Simulation summary

Within r2SCAN meta-GGA, the 24 Ga atoms in a-InGaZnO4 cooled at a rate of 270 × 10¹² K/s (pristine structure from quench run 7) (remark: not checked against measurements; a learned potential made the glass) is found to have a standard deviation over atoms of the initial-state Ga 1s shift of 0.24 eV, a lowest initial-state Ga 1s binding-energy shift (relative to their mean) of -0.43 eV and a highest initial-state Ga 1s binding-energy shift (relative to their mean) of 0.63 eV.